ordered Ga0.2Al0.8As0.8Sb0.2 (I-4m2, No. 119); r²SCAN; direction-averaged hole mass mh (harmonic mean) 0.236 m0
Au3VTe4 (P-43m, No. 215); DFT-LDA; direction-averaged hole mass mh (harmonic mean) 0.256 m0; G_VRH 15.08 GPa; Hill-averaged Young's modulus 38.94 GPa; elastic tensor component C11 52.18 GPa; elastic tensor component C12 20.49 GPa
Cs2InScS4 (P-3m1); GGA-PBEsol (remark: doubtful); direction-averaged hole mass mh (harmonic mean) 0.646 m0
ordered WSe0.5STe0.5 (P1, No. 1); rVV10 (remark: doubtful: it relaxed to a cell whose proportions differ from the given one's by over 8%); direction-averaged hole mass mh (harmonic mean) 0.928 m0; G_VRH 31.20 GPa; Hill-averaged Young's modulus 77.62 GPa; frequency of the highest optical mode at Γ in the computed cell 377.7 1/cm; E_mix (ref. W2S3Te and W2Se3Te, both Cm) 4.597 meV per atom; isotropic Poisson ratio (VRH) 0.244
Be4TeS3 (Pm); r²SCAN+D3(BJ); direction-averaged hole mass mh (harmonic mean) 0.368 m0; frequency of the highest optical mode at Γ in the computed cell 648.4 1/cm; E_mix (ref. BeTe and BeS, both R-3m) 50.42 meV per atom
Ba2MgO3 (Immm); WC (remark: doubtful); direction-averaged hole mass mh (harmonic mean) 1.317 m0
Sn2Zn2S2TeSe (Pm); DFT-LDA; direction-averaged hole mass mh (harmonic mean) 0.153 m0
Al4InP3Se3 (Pmm2, No. 25); r²SCAN+D3(BJ)-ATM; direction-averaged hole mass mh (harmonic mean) 0.907 m0
Ag2LiGaF6 (Fm-3m, No. 225); MVS (remark: doubtful); direction-averaged hole mass mh (harmonic mean) 2.901 m0
Li2GaVO4 (I-4, No. 82); LDA+U (remark: doubtful); direction-averaged hole mass mh (harmonic mean) 7.179 m0
ordered Cd0.2Mg0.6Zn0.2S0.2Te0.8 (Cm, No. 8); GGA-PBEsol; direction-averaged hole mass mh (harmonic mean) 0.487 m0; G_VRH 14.65 GPa; Hill-averaged Young's modulus 39.42 GPa; frequency of the highest optical mode at Γ in the computed cell 339.7 1/cm; E_mix (ref. CdZn4STe4 and CdMg4STe4, both Imm2) 0.597 meV per atom; isotropic Poisson ratio (VRH) 0.346
Zr2TiSiO8 (Imm2, No. 44); r²SCAN; direction-averaged hole mass mh (harmonic mean) 1.761 m0
LiCo2GaO4 (I-42m, No. 121); r²SCAN (remark: not the ground state); direction-averaged hole mass mh (harmonic mean) 2.157 m0; maximum atom-resolved spin moment 2.516 μB
MgGeO3 (R32); DFT-LDA (remark: doubtful); direction-averaged hole mass mh (harmonic mean) 2.505 m0
LuCu2GaS4 (I-4, No. 82); MVS (remark: doubtful); direction-averaged hole mass mh (harmonic mean) 2.412 m0
CaAgAsO4 (I-4); r²SCAN; direction-averaged hole mass mh (harmonic mean) 4.834 m0; G_VRH 5.72 GPa; Hill-averaged Young's modulus 16.53 GPa; elastic tensor component C11 77.62 GPa; elastic tensor component C12 56.30 GPa